Simulation summary

ZnInGa6 in Pmm2 by r²SCAN -> nearest neighbours (Zn–Ga) 2.67 Å, nearest neighbours (Ga–Ga) 2.73 Å, nearest neighbours (In–In) 2.75 Å
CaMg3Pd4 in P4/mmm by r²SCAN (remark: metallic, and in good metals electrons carry most of the heat) -> bulk over shear modulus 4.92, longitudinal sound speed 4.12 km/s, transverse sound speed 1.65 km/s, mean sound speed 1.87 km/s, Debye temperature 216 K, minimum lattice thermal conductivity 0.62 W/(m K)
PdSnSe4 in P2/m by HSE -> calculated band gap with spin-orbit coupling 0.00 eV
SmCo9Si4 in I4/mcm by r²SCAN -> net moment without 4f moments 10.09 μB per formula unit, magnetisation without 4f moments 0.69 T, spin polarisation at Fermi level percent without 4f moments 53
HfTi2Ir3 in P4/mmm by r²SCAN -> shear modulus 86.0 GPa, Young's modulus 230 GPa, Poisson ratio 0.34, density 15.1 g/cm³, hydrostatic bulk modulus 237 GPa, universal anisotropy index 0.03
Ag2ICl4 in C2/m by r2SCAN+rVV10 -> calculated band gap with spin-orbit coupling 0.00 eV
LiPd2In in I4/mmm by r²SCAN -> electrons per atom (filled shells, Pd 4d) 9.4, band centre from the Fermi level (filled shells, Pd 4d) -3.00 eV, electrons per atom (filled shells, In 5s) 1.2, band centre from the Fermi level (filled shells, In 5s) -6.10 eV, electrons per atom (filled shells, In 5p) 2.2, band centre from the Fermi level (filled shells, In 5p) -3.15 eV
Nd2Cu2O5 in Pbam by r²SCAN -> electron density of states mass 2.4 m_e, effective density of conduction states at 300 K 9.5e+19 per cm³, distance to the next conduction band of its spin 0.00 eV, hole mass 2.2 m_e, hole density of states mass 7.7 m_e, effective density of valence states at 300 K 5.4e+20 per cm³
AgBiF4 in I41/amd by r²SCAN -> bulk over shear modulus 3.60, longitudinal sound speed 3.98 km/s, transverse sound speed 1.79 km/s, mean sound speed 2.02 km/s, Debye temperature 243 K, minimum lattice thermal conductivity 0.69 W/(m K)
V5W2Mo in I4/mmm by r²SCAN -> calculated band gap with spin-orbit coupling 0.00 eV
Th6Sb3AsP2 in C2/m by r2SCAN+rVV10 -> wavelength (dip in reflectance) 620 nm, reflectance (dip in reflectance) 28 %
vacancy-ordered double perovskite Rb2TiCl6 in Fm-3m by r2SCAN+rVV10 -> elastic constant (C11) 27.8 GPa, elastic constant (C12) 14.4 GPa, elastic constant (C44) 13.3 GPa